Calculations on a sheet of GaS (R-3m) (3 layers) with PBE+D3(BJ) yield a CBM depth below vacuum of 4.00 eV.

With PET-MAD-S 1.6 (machine-learned potential), we obtain for ordered Cs₀.₇₅Rb₀.₂₅Br₀.₅I₀.₅ (R3̄m) a mean atomic volume of 51.4 Å³/atom.